At the r2SCAN+rVV10 level, ZrRuI6 (No. 157) shows an atomic volume of 36.0 A^3/atom.
According to r²SCAN, Ca3Cd2As4 (No. 12) has a density ρ of 4.915 g/cc, a mean distance to the closest neighbouring atom of 2.755 Å, a cell parameter a of 15.68 Å, a cell parameter along the b axis of 4.347 Å, a c-axis lattice parameter of 6.945 Å and a conventional unit cell angle β of 113.0 °.
At the r²SCAN level, Ta2CAs (No. 160) shows a density of states within about 0.2 eV of the Fermi energy of 0.410 states/eV per atom, an average band velocity magnitude at EF of 6.184 10⁵ m/s, a Drude ħω_p (rms average over x, y and z) of 5.932 eV, an in-plane Drude plasma frequency of 5.752 eV, a c-axis unscreened plasma energy of 6.275 eV and an orientationally averaged ρλ figure of merit of 10.04 10⁻¹⁶ Ω m².
According to HSE06, MgZn3Se3Te (No. 156) has a theoretical Eg (direct) of 1.519 eV.
According to PET-OMat-S+D3(BJ) (machine-learned potential), InCl2Br (C2/m) (+3% shear strain between [010] and [001]) has a lowest optical-branch frequency at the BZ center (negative for an imaginary mode) of 52.98 1/cm.
According to HISS, Sn7Si5C2 (R3m) has a density of states within about 0.4 eV of the Fermi energy of 0.211 states/eV per atom.
According to MGGAC, Al2SeS (No. 10) has a theoretical Eg (direct) of 2.466 eV.
At the r²SCAN level, TaVPt2Al2 (No. 115) shows a ΔHf of -0.69 eV/atom.
According to PBEsol, Cd2AlIn3O8 (No. 166) (remark: doubtful) has a hole effective mass (harmonic mean over directions) of 1.483 m_0.
At the r²SCAN level, BeAg2SnTe3Se (P1) shows a theoretical bandgap energy of 0.69 eV.
At the PBEsol level, SrIn2P2 (R-3m) shows a lowest optical-branch frequency at the BZ center (negative for an imaginary mode) of 61.64 1/cm, an average lattice thermal conductivity at room temperature of 7.564 W/m·K, a lattice thermal conductivity κ⊥ (normal to c) at room temperature of 8.056 W/m·K, a c-axis lattice thermal conductivity at room temperature of 6.580 W/m·K and an average lattice thermal conductivity of the isotopically pure crystal at room temperature of 7.588 W/m·K.
At the r²SCAN level, CaCu4As2 (No. 166) ([0001]–[1-100] shear strain: +2.25%) shows a theoretical bandgap energy of 0.00 eV.